First-principles data

Formula	Symmetry	System	Method	Result
Mn$_{2}$Ge	Pnma	-	r²SCAN	energy of the cheapest swap of two unlike atoms 1.94 eV
In$_{3}$Lu$_{5}$	P6$_{3}$/mcm	-	r²SCAN+rVV10	net magnetic moment 0.00 μB/atom
CuZrSiAs	P4/nmm	(102) facet	r²SCAN+rVV10	surface energy 1.59 J/m2
zinc silicate-IV	-	tantalum replacing silicon ($\mathrm{Ta_{Si}}$)	the study of a defect (r²SCAN, against HSE06's band edges, with one trapped carrier's self-interaction removed)	defect's formation energy in mid-gap, under the growth that favours it 0.19 eV